We ran DD-RSH-CAM on the Si_O defect in m-HfO₂ (substitutional on Wyckoff letter e (multiplicity 4), CN(Hf) = 3, CN(O) = 1, overall mean neighbour distance 2.19 Å) (remark: a charge may not be stable) and found that its transition level above valence band (-2/-3) is 6.23 eV, its transition level below conduction band (-2/-3) is 0.55 eV, its transition level above valence band (-3/-4) is 6.35 eV and its transition level below conduction band (-3/-4) is 0.44 eV.